Simulation summary

1. hafnium-doped wurtzite AlN (6.25% of the cation sites) with 2.08% compensating cation vacancies, (0001) film, equibiaxial strain -1%, one SQS realization, cell contents Al44Hf3N48: r²SCAN+rVV10 Al effective coordination number 4.0, mean bond length at Al sites 1.883 Å, Hf effective coordination number 4.2, mean bond length at Hf sites 2.040 Å, N effective coordination number 3.9, mean bond length at N sites 1.889 Å
2. surface-bound SiH2I2 on silicon-terminated tetragonal MoSi2(112): r²SCAN+rVV10//rev-vdW-DF2 (remark: the same calculation in rev-vdW-DF2 missed its lab check) E_ads (negative if bound) -0.65 eV, formation energy relative to HI(g), SiH4(g) and H2(g) -2.05 eV
3. cubic GaP, O at the P position, charge +1, atom: Ga with 3 P at 2.30 Å, 3.1 Å from the defect: PBEsol ΔSCF on r²SCAN geometries (remark: such values missed their lab check, which had only other elements) ΔBE(Ga 2p) vs. defect-free bulk 0.81 eV
4. gamma-VH2 (space group Fm-3m, cubic): rev-vdW-DF2 phonon cutoff frequency ν_max, excluding LO–TO splitting 1451 1/cm, zero-point energy 0.176 eV per atom, lattice vibrational entropy at T = 298 K per mol of formula units 26.9 J/(mol K)
5. cleavage of the Si–O bond by aqueous NH2O⁻ in the Si(OSiH3)2(OH)-OSiH3 cluster model of SiO2, extra explicit waters: 3, etchant: 1 M, mechanism: associative: LC-ωPBE-D3(BJ)/SMD//B3LYP-D4 (remark: this method missed its lab check; B3LYP-D4 and ωB97M-V disagree, so the saddle may be misplaced; a lower path may exist) overall free-energy barrier ΔG‡ (25 °C, largest climb from the reactants or any earlier minimum) 67.6 kJ mol⁻¹, log10 of the Eyring rate constant per bond (s⁻¹) at 25 °C and 1 M etchant 0.9
6. Y_Hf–V_O pair at the 180° domain wall lying in the (100) plane of the polar o-phase (Pca2₁) of HfO2, tetragonal mode preserved across the wall, polar layers in registry, charge state +1, defect pair at (0.5, 0, 0.5) and (0.25, -0.25, 0.25) in the nonpolar parent cell, 3-fold coordinated O site, one pair per 51 Å² of wall, wall motion with O remaining inside its cation tetrahedron: HSE06 on r²SCAN+rVV10 geometries (remark: not checked against measurements; depends on the cell's width) domain-wall propagation barrier in the absence of the defect, at equal wall area 0.337 eV
7. beta-Ga2O3 (C2/m) containing 3.2×10²¹ chlorine atoms per cubic centimeter in place of 5.56% of its oxygen atoms, periodic array of neutral dopants, site beside 3 Ga (1 of them tetrahedral), at the undoped r2SCAN lattice, no spin-orbit coupling: r2SCAN (remark: not checked against measurements) ΔEV on doping (host-core aligned) 0.006 eV, unfolded weight at the valence band edge Ev 88 %, Cl contribution to the valence band maximum 6.8 %, doping-induced conduction band edge shift (aligned at the host cores) -0.018 eV, CBM spectral weight 94 %, chlorine character of the conduction band edge 2.0 %
8. O vacancy with 2 neighboring O replaced by 2 N, near the a-Al2O3/a-InGaZnO4 interface, d_int = 5.1 Å (in a-Al2O3, from interface #1): TASK (remark: one site in one model; includes a wider rearrangement of the stack; the same calculation in HSE06 missed its lab check) trap energy ET − EV for the +3/+2 transition, with respect to the a-InGaZnO4 valence band 1.01 eV
9. organosilica glass (SiCOH) with Si:CH3 = 3:2 (model composition Si27C18O45H54), reaction Si-O + H2O → Si-OH + H-O of one molecule with one Si-O bond, site selected as typical, Si–O distance 1.62 Å, first shell of 3 O and 1 C for the attacked Si and 2 Si for the leaving O, Si–O–Si = 150°: transition-state theory on r²SCAN+rVV10 (remark: not checked against measurements; the glass is a bond-switching model; rough, as the saddle's unstable mode wasn't resolved; no tunnelling or back reaction) log10(A/s⁻¹) at 25 °C (ZPE term included in A) 13.1, log10 rate coefficient (s⁻¹, molecule already at the bond, 400 °C) -1.3, log10 per-bond rate (s⁻¹, equilibrated with 1 bar of gas, 400 °C) -6.4, log10(A/s⁻¹) at 400 °C (ZPE term included in A) 12.3, log10 rate coefficient (s⁻¹, molecule already at the bond, 900 °C) 4.2, log10 per-bond rate (s⁻¹, equilibrated with 1 bar of gas, 900 °C) -1.5
10. a-InGaZnO (In:Ga:Zn = 2:1:2), O atom (of a hydroxyl; neighbours Zn at 2.01 Å (which has 5 O), In at 2.25 Å (4 O); H at 0.981 Å; 0.98 Å from the defect) at interstitial H (charge -1; as a hydroxyl; nearest metals Zn at 2.4 Å, Zn at 2.4 Å, Zn at 2.6 Å, In at 2.9 Å and In at 3.0 Å): HSE06 ΔSCF on r²SCAN geometries (remark: a learned potential made the glass; it may ionize in a larger cell; metals trap two of the electrons, and in HSE06 such forms are almost never as stable as charge +1; includes a lasting rearrangement of the glass; without the cell's charged background, about 0.2 eV higher per unit of positive charge) O 1s core-level binding energy shift relative to the O average in the defect-free film -0.11 eV
11. clean (111) facet of Cu, MoO2Cl2 adsorbed on a full inhibitor layer of ethanol (bound by EtOH → C2H5O* + ½ H2; 4.7 per nm²), less one molecule per cell,, 1.48 nm² of surface per supercell: optB88-vdW//r²SCAN+rVV10 (remark: not checked against measurements; a better pose may have been missed; the inhibitors move aside, over an unknown barrier) molecular E_ads, negative for exothermic adsorption -1.40 eV
12. H at the bcc Mo Σ5 (310)[001] symmetric tilt GB, one solute per 0.78 nm² of boundary area: PBEsol (remark: only its sign in r2SCAN was checked against measurements) Rice-Wang change in cleavage work per impurity atom (negative when embrittling), impurity at its minimum-energy site on either cleaved surface -0.47 eV
13. gaseous RuHCl3, name: trichlorohydridoruthenium: CCSD(T)//ωB97X-D3(BJ) (remark: not checked against measurements; a ground state's spin is unsure; spin-contaminated) EA (vertical) 2.68 eV
14. SiH3SiHSiH3* → SiH3SiH* + SiH3* on Co/Si-terminated CoSi2(110): r²SCAN+rVV10//rev-vdW-DF2 (remark: not checked against measurements; an adsorbate has partly split) reaction energy for separately adsorbed reactants and products -0.41 eV
15. gas-phase reaction IrCl4 → IrCl3 + Cl: ωB97M(2)//PBE0-D3(BJ) (remark: not checked against measurements; a ground state's spin is unsure) bond dissociation enthalpy, ΔH_298 220.3 kJ mol⁻¹
16. an isolated pair of neutral Cs and Hg atoms, lowest electronic state found, head-on collision, by centre-of-mass energy: scalar-relativistic PBE0 (remark: not checked against measurements) minimum interatomic separation R_min in a collision at 1000 eV 0.785 Å, minimum interatomic separation R_min in a collision at 3000 eV 0.576 Å